KAgV3O7 [Fmmm, #69] by PBE+U => largest on-site spin moment 1.100 Bohr magnetons